First-principles data

Compound & System & Theory & Remark & Oxygen-17 quadrupolar coupling C_Q [MHz] \\
\hline
reduced-density amorphous InGaZnO4 (ρ = 5.53 g cm⁻³) & O atom (bonded to 1 Ga and 2 Zn; 3.01 Å from the defect) at an O vacancy holding two H (charge 0; as two H on metals; the missing O was bonded to 1 Ga and 2 Zn; nearest metals Zn at 1.7 Å, Ga at 2.2 Å, Zn at 2.6 Å, Zn at 3.3 Å and Ga at 3.7 Å) & LAK on r2SCAN geometries & such values missed their lab check; a learned potential made the glass; includes a lasting rearrangement of the glass & 4.76 \\